DFT results

4H-SiC, Mn_Si defect, 4H polytype, charge +1, spin 1, on the hexagonal site of Si, about C3v symmetry, nucleus: C with 4 Si at 1.88 to 1.89 Å, 4.74 Å from the atom with the most spin, mean of 6 alike / HSE06 (remark: may be spin-contaminated) / smallest-magnitude principal component of the carbon-13 HFC tensor: 0.05 MHz / intermediate-magnitude principal value of the ¹³C hyperfine tensor: 0.14 MHz / principal ¹³C hyperfine coupling constant of largest magnitude: -1.81 MHz / part of the ¹³C hyperfine constant a_iso due to core-electron spin polarization: 1.02 MHz